| Crystal | Functional | Remark | Result |
|---|---|---|---|
| single copper adatom on one pseudomorphic layer of Cu on Ru(0001) | transition-state theory on RPBE with r2SCAN+rVV10's prefactor | not checked against measurements; the added element's arrangement is assumed | hopping rate per path in the easiest direction at 25 °C 9.9e+10 s⁻¹ |
| single Mo adatom on the Cu(111) surface alloy with 25 at.% Au in the outermost layer | transition-state theory on RPBE with r2SCAN+rVV10's prefactor | not checked against measurements; the saddle is unconfirmed; the added element's arrangement is assumed; only a scale, as the barrier is under 3 kT | hopping rate per path in the easiest direction at 400 °C 1.1e+11 s⁻¹ |